Computed values

Calculations on Ni₁₁Zn₂O₁₃ (011) (Immm) (outermost layer half a layer of Ni, subsurface O, Ni, O, Zn, O, Ni, O, Ni, O, Ni, O and Ni) with r²SCAN+U yield a surface energy σ of 1.31 J m⁻².